Computed values

Calculations on a neutral Zn vacancy in LaZn3Al2 (Cmmm) (Zn-rich) with r²SCAN yield an E_form of 0.3 eV. Calculations on v_Mn (q = 0) in MnCo2NiAl4 (R-3m, rhombohedral) (under manganese-rich conditions) with r²SCAN yield an E_form of -0.1 eV. With r²SCAN+rVV10, we obtain for v_Se (q = 0) in ordered YMg0.5Cd1.5AsSe2 (Pm, monoclinic) (under selenium-rich conditions) an E_form of 3.6 eV. With r²SCAN, we obtain for a neutral O vacancy in Ba2HfTiO6 (Fm-3m) (O-rich) an E_form of 6.3 eV. With r²SCAN+rVV10, we obtain for v_S (q = 0) in Ca3BeCdAs2S2 (R-3m, rhombohedral) (under sulfur-rich conditions) an E_form of 5.4 eV. With r²SCANh, we obtain for v_Cd (q = 0) in Cs4Cd6S9 (P1, triclinic) (under cadmium-rich conditions) an E_form of 2.0 eV. Calculations on v_O (q = 0) in TiAs2O5 (Pbcn, orthorhombic) (under oxygen-rich conditions) with HSE06 yield an E_form of 3.1 eV. Calculations on a neutral O vacancy in Na2MoO4 (Fd-3m) (O-rich) with r²SCANh yield an E_form of 5.2 eV. With r²SCAN+rVV10, we obtain for v_S (q = 0) in perovskite BaZrS3 (under sulfur-rich conditions) an E_form of 3.0 eV. Calculations on a neutral Pd vacancy in BaPdPt2 (C2/m) (Pd-rich) with r²SCAN yield an E_form of 1.0 eV. With r²SCAN, we obtain for v_S (q = 0) in Rb3La2AuS4 (R-3m, rhombohedral) (under sulfur-rich conditions) an E_form of 5.2 eV. Calculations on a neutral C vacancy in Hf2VCrC3 (Cm) (C-rich) with r²SCAN yield an E_form of 2.2 eV. Calculations on Va_Ga (q = 0) in VWGaB2 (Pmmn, orthorhombic) (under gallium-rich conditions) with r²SCAN yield an E_form of 0.1 eV. Calculations on Va_As (q = 0) in Sr(VO)2(AsO4)2 (P2_12_12_1, orthorhombic) (under arsenic-rich conditions) with r²SCAN+U yield an E_form of 4.1 eV. Calculations on v_Se (q = 0) in 1T-SnSe2 (P-3m1, trigonal) (under selenium-rich conditions) with r²SCAN+rVV10 yield an E_form of 1.8 eV. With r²SCAN, we obtain for v_Ti (q = 0) in Ti12O23(O2) (Cm, monoclinic) (under titanium-rich conditions) an E_form of 11.5 eV. Calculations on Va_O (q = 0) in Ba18BiV11O48 (Cm, monoclinic) (under oxygen-rich conditions) with r²SCAN yield an E_form of 0.4 eV. With r²SCAN, we obtain for a neutral S vacancy in NaLiSc2Hf4S12 (C2/m) (S-rich) an E_form of 4.3 eV. Calculations on a neutral Ni vacancy in HfNiPb (F-43m) (Ni-rich) with r²SCAN yield an E_form of 1.9 eV. Calculations on v_N (q = 0) in Ca15AgGe16N32 (I-4, tetragonal) (under nitrogen-rich conditions) with r²SCAN yield an E_form of 0.2 eV. Calculations on v_Cd (q = 0) in ordered Hg0.4Cd0.5Zn0.1Te0.2S0.8 (C2, monoclinic) (under cadmium-rich conditions) with r²SCAN+rVV10 yield an E_form of 3.1 eV. Calculations on v_Cl (q = 0) in KBa2NiCl3 (P4/mmm, tetragonal) (under chlorine-rich conditions) with r²SCAN+rVV10 yield an E_form of 4.3 eV. With r²SCAN, we obtain for a neutral Cu vacancy in KCu3S2 (P-3m1) (Cu-rich) an E_form of 1.0 eV. Calculations on v_Pt (q = 0) in ScPt7 (I4/mmm, tetragonal) (under platinum-rich conditions) with r²SCAN yield an E_form of 1.1 eV. With r²SCAN, we obtain for v_Ti (q = 0) in Ti9Ni2Ru18B8 (P4/mbm, tetragonal) (under titanium-rich conditions) an E_form of 3.8 eV. With r²SCAN+U, we obtain for v_Ni (q = 0) in Ni19FeO20 (C2/m, monoclinic) (under nickel-rich conditions) an E_form of 0.7 eV. Calculations on v_O (q = 0) in Hf3GeO2(AsO4)4 (Cm, monoclinic) (under oxygen-rich conditions) with r²SCAN yield an E_form of 1.4 eV. With r²SCAN, we obtain for v_Cd (q = 0) in KCdP (P6_3/mmc, hexagonal) (under cadmium-rich conditions) an E_form of 2.3 eV. Calculations on a neutral N vacancy in Sr2TaN3 (C2/c) (N-rich) with r²SCAN yield an E_form of 3.8 eV. With r²SCAN+rVV10, we obtain for v_Te (q = 0) in KBa7Bi2SbTe3 (P1, triclinic) (under tellurium-rich conditions) an E_form of 4.6 eV. Calculations on v_S (q = 0) in LuInS2 (R-3m, rhombohedral) (under sulfur-rich conditions) with r²SCAN+rVV10 yield an E_form of 4.0 eV. With r²SCAN, we obtain for v_Mn (q = 0) in MnRu2Ga3 (P4/nmm, tetragonal) (under manganese-rich conditions) an E_form of 0.1 eV.